With PBE, we obtain for Hf3SiO8 [C2/m] (+2% biaxial strain in the (010) plane) an average volume per atom of 12 A^3/atom.
With PET-OMAD-S (machine-learned potential), we obtain for monoclinic NiTa3Si4 [Pm] (under biaxial strain of -1.5% in the (001) plane) an E_strain of 6.118 meV/atom and a half-trace of the in-plane stress tensor (compression negative) of -4.175 GPa.
Calculations on rhombohedral TiSnPb2O6 [R3m] with r2SCAN yield a calculated E_gap of 3.0 eV.
With PBEsol, we obtain for monoclinic Au3KS2 [C2/m] a calculated lowest direct band-gap energy E_dir of 1.274 eV.